Computed values

GGA-PBEsol gives the (100) surface of ZrAu2 (I4/mmm) (7.1 Å film) a D(E) averaged from about 0.2 eV below to about 0.2 eV above EF of 0.830 states/eV per atom.